Calculated properties

At the LAK on r2SCAN geometries level, an O atom (bonded to 2 In and 2 Zn; 3.68 Å from the defect) at an O vacancy holding one H (charge -1; as H on metal; the missing O was bonded to 3 In and 1 Zn; nearest metals Zn at 1.5 Å, Zn at 1.7 Å, Zn at 1.8 Å, Zn at 2.4 Å and Zn at 3.2 Å) in am-InGaZnO4 (remark: such values missed their lab check; a learned potential made the glass; metals trap two of the electrons, and in HSE06 such forms are almost never as stable as charge +1; includes a lasting rearrangement of the glass) shows a quadrupole coupling C_Q of ¹⁷O of 2.58 MHz.